amorphous oxide with a metal composition of In:Ga:Zn = 3:2:1, In atom (neighbours O at 2.10, 2.13, 2.14 and 2.34 Å; H at 1.77 Å; nearest metal Zn at 2.93 Å; 1.77 Å from the defect) at an O vacancy holding one H (charge -1; as H on metal; the missing O was bonded to 2 In, 1 Ga and 1 Zn; nearest metals Ga at 1.6 Å, In at 2.1 Å, In at 2.2 Å, Zn at 2.9 Å and Zn at 3.0 Å) by HSE06 ΔSCF on r2SCAN geometries (remark: not checked against measurements; a learned potential made the glass; it may ionize in a larger cell; metals trap two of the electrons, and in HSE06 such forms are almost never as stable as charge +1; without the cell's charged background, about 0.2 eV higher per unit of positive charge) -> In 3d core-level binding energy shift relative to the In average in the defect-free film -0.40 eV
a-SiO$_2$/a-InGaZnO$_4$ stack, In atom (bonded to 5 O at 2.01 to 2.33 Å; 4.0 Å from the defect's centre; 0.7 Å into the amorphous SiO2 from the interface) at an O vacancy with added N (charge +5; 2.1 Å into the amorphous InGaZnO4 from the interface) in a stack by r2SCAN ΔSCF on HSE06 geometries (remark: atoms' shifts narrowly missed their lab check; one small model of the interface; includes a wider rearrangement of the stack; an unsure alignment; atoms move off their sites; the passivant doesn't stay bonded at the defect; a final state kept from drawing electrons into an empty level; includes this model's interface dipole) -> E$_B$ − ⟨E$_B$⟩ for In 3d (average taken inside the amorphous InGaZnO$_4$ without the defect) 2.51 eV
a-In-Ga-O (cation ratio In:Ga = 2:1), In atom (neighbours O at 2.13, 2.13, 2.16, 2.19, 2.25 and 2.29 Å; nearest metal Ga at 3.08 Å), pristine structure from quench run 6 by LAK ΔSCF on r2SCAN geometries (remark: not checked against measurements; a learned potential made the glass) -> In 3d core-level binding energy shift relative to the In average in the defect-free film -0.27 eV
sphalerite-type cadmium(II) telluride, Na–In complex (NaCd–InCd), charge 0, atom: In with 4 Te at 2.78 to 2.84 Å, part of the defect by PBEsol ΔSCF on r2SCAN geometries (remark: such values missed their lab check, which had only other elements) -> In 3d core-level shift with respect to In_Cd in the +1 charge state -0.27 eV
zincblende indium(III) phosphide in F-43m, S–P complex (SP–PIn), charge +1, atom: In with 1 S at 2.52 Å and 3 P at 2.53 to 2.55 Å, 2.5 Å from the defect by HSE06 ΔSCF on r2SCAN geometries (remark: such values missed their lab check, which had only other elements; one k-point can split like atoms by about 0.3 eV) -> In 3d BE shift vs. pristine crystal 0.34 eV
amorphous In-Ga-Zn oxide (In:Ga:Zn = 1:3:2), In atom (neighbours O at 2.09, 2.09, 2.14, 2.18 and 2.21 Å; nearest metal Ga at 3.25 Å; 2.48 Å from the defect) at interstitial H (charge +1; as a hydroxyl; nearest metals Zn at 2.4 Å, In at 2.5 Å, Zn at 2.6 Å, Ga at 2.8 Å and Zn at 3.5 Å) by HSE06 ΔSCF on r2SCAN geometries (remark: not checked against measurements; a learned potential made the glass; without the cell's charged background, about 0.2 eV higher per unit of positive charge) -> In 3d core-level binding energy shift relative to the In average in the defect-free film 0.40 eV
amorphous In-Ga oxide (In:Ga = 1:2), In atom (neighbours O at 2.04, 2.15, 2.17, 2.31 and 2.34 Å; nearest metal Ga at 3.39 Å; 1.57 Å from the defect) at an O vacancy (charge +2; the missing O was bonded to 2 In and 1 Ga; nearest metals In at 1.6 Å, Ga at 2.6 Å, In at 2.6 Å, Ga at 3.1 Å and Ga at 3.6 Å) by HSE06 ΔSCF on r2SCAN geometries (remark: not checked against measurements; a learned potential made the glass; includes a lasting rearrangement of the glass; without the cell's charged background, about 0.2 eV higher per unit of positive charge) -> In 3d core-level binding energy shift relative to the In average in the defect-free film 0.64 eV
a-Al$_2$O$_3$/a-InGaZnO$_4$ stack, In atom (bonded to 4 O at 2.03 to 2.11 Å and 1 F at 2.28 Å; bonded to the added F; 1.3 Å into the amorphous InGaZnO4 from the interface) at an O vacancy with added H and F (charge +2; 0.1 Å into the amorphous Al2O3 from the interface) in a stack by r2SCAN ΔSCF on HSE06 geometries (remark: atoms' shifts narrowly missed their lab check; one small model of the interface; includes a wider rearrangement of the stack) -> E$_B$ − ⟨E$_B$⟩ for In 3d (average taken inside the amorphous InGaZnO$_4$ without the defect) 0.91 eV
amorphous InGaZnO4 (cooled at 3 K/ps), In atom (with a share of the trapped electrons; neighbours O at 2.14, 2.22 and 2.29 Å; nearest metal In at 2.98 Å; 1.41 Å from the defect) at an O vacancy (charge 0; the missing O was bonded to 2 In and 1 Ga; nearest metals In at 1.4 Å, In at 2.3 Å, Ga at 2.4 Å, In at 3.1 Å and Zn at 3.2 Å) by HSE06 ΔSCF on r2SCAN geometries (remark: not checked against measurements; a learned potential made the glass) -> In 3d core-level binding energy shift relative to the In average in the defect-free film -0.33 eV
amorphous Al2O3 on amorphous In3GaZn2O8, In atom (bonded to 5 O at 2.07 to 2.44 Å; 5.2 Å from the defect's centre; 0.6 Å into the amorphous Al2O3 from the interface) at an O vacancy with added H (charge +3; 0.9 Å into the amorphous In3GaZn2O8 from the interface) in a stack by PBEsol ΔSCF on HSE06 geometries (remark: atoms' shifts narrowly missed their lab check; one small model of the interface; includes a wider rearrangement of the stack; atoms move off their sites; the passivant doesn't stay bonded at the defect; a final state kept from drawing electrons into an empty level) -> defect-induced shift in the In 3d binding energy of the same atom 0.91 eV, initial-state part of the defect-induced In 3d BE shift (same atom, with vs. without the defect) 0.94 eV, final-state relaxation contribution to the In 3d BE shift vs. the same atom with no defect -0.03 eV
amorphous oxide with a metal composition of In:Ga:Zn = 3:1:1, In atom (neighbours O at 2.14, 2.17, 2.25, 2.25 and 2.28 Å; H at 1.84 Å; nearest metal Ga at 3.02 Å; 1.84 Å from the defect) at an O vacancy holding two H (charge +2; as one H on metal and a hydroxyl; the missing O was bonded to 4 In; nearest metals In at 2.1 Å, In at 2.5 Å, In at 2.6 Å, In at 3.1 Å and In at 3.7 Å) by r2SCAN ΔSCF (remark: not checked against measurements; a learned potential made the glass; without the cell's charged background, about 0.2 eV higher per unit of positive charge) -> In 3d core-level binding energy shift relative to the In average in the defect-free film -0.05 eV
amorphous oxide with a metal composition of In:Ga:Zn = 2:3:1, In atom (neighbours O at 2.13, 2.18, 2.22, 2.25 and 2.41 Å; H at 1.90 Å; nearest metal Zn at 3.20 Å; 1.9 Å from the defect) at interstitial H (charge -1; as H on metal; nearest metals In at 1.9 Å, In at 2.0 Å, Ga at 3.0 Å, Ga at 3.2 Å and In at 3.4 Å) by HSE06 ΔSCF on r2SCAN geometries (remark: not checked against measurements; a learned potential made the glass; the structure isn't a minimum in HSE06; usually not the lowest form at this charge; without the cell's charged background, about 0.2 eV higher per unit of positive charge) -> In 3d core-level binding energy shift relative to the In average in the defect-free film 0.01 eV
overlayer of Al$_2$O$_3$ on (001)-oriented InP terminated by indium atoms, In atom (bonded to 2 O at 2.09 to 2.25 Å and 2 P at 2.52 to 2.60 Å; 0.0 Å from the defect's centre; 0.6 Å into the InP from the interface) at an In dangling bond (backed by two P and one O) (charge +1; 0.6 Å into the InP from the interface) in a stack by r2SCAN ΔSCF on HSE06 geometries (remark: atoms' shifts narrowly missed their lab check; one small model of the interface; the defect has rebonded away from its first site) -> In 3d core-level shift relative to the mean binding energy inside defect-free InP 0.64 eV
In$_2$O$_3$ in the amorphous phase, In atom (with a share of the trapped electrons; neighbours O at 2.10, 2.20, 2.27 and 2.29 Å; nearest metal In at 2.83 Å; 3.26 Å from the defect) at interstitial H (charge -1; as a hydroxyl; nearest metals In at 2.6 Å, In at 2.7 Å, In at 2.9 Å, In at 3.2 Å and In at 3.2 Å) by r2SCAN ΔSCF (remark: not checked against measurements; a learned potential made the glass; metals trap two of the electrons, and in HSE06 such forms are almost never as stable as charge +1; includes a lasting rearrangement of the glass; without the cell's charged background, about 0.2 eV higher per unit of positive charge) -> In 3d core-level binding energy shift relative to the In average in the defect-free film -0.19 eV
amorphous oxide with a metal composition of In:Ga:Zn = 3:1:2, In atom (with a share of the trapped electrons; neighbours O at 2.06, 2.09 and 2.15 Å; nearest metal In at 2.92 Å; 1.46 Å from the defect) at an O vacancy (charge 0; the missing O was bonded to 3 In and 1 Ga; nearest metals In at 1.5 Å, Ga at 1.8 Å, In at 2.3 Å, In at 2.4 Å and Zn at 3.0 Å) by r2SCAN ΔSCF (remark: not checked against measurements; a learned potential made the glass; it may ionize in a larger cell) -> In 3d core-level binding energy shift relative to the In average in the defect-free film -0.20 eV
amorphous oxide with a metal composition of In:Ga:Zn = 1:2:1, In atom (neighbours O at 2.13, 2.15, 2.17, 2.24, 2.31, 2.37 and 2.59 Å; nearest metal Ga at 3.00 Å), pristine structure from quench run 5 by HSE06 ΔSCF on r2SCAN geometries (remark: not checked against measurements; a learned potential made the glass) -> In 3d core-level binding energy shift relative to the In average in the defect-free film -0.14 eV